Simulation summary

| Compound | Symmetry | Method | Net moment [μB per atom] |
|---|---|---|---|
| GdSH | P4/nmm, No. 129 | LDA | 2.33 |